MgCd2S2Se (100) in Imm2, 6.2-Å-thick slab
functional: HSE06
conduction band minimum below the vacuum level: 3.6 eV

AsP3 in Pm, two-dimensional (2D) nanosheet, 3 layers thick
functional: HSE06+D3(BJ)
remark: doubtful
conduction band minimum below the vacuum level: 3.9 eV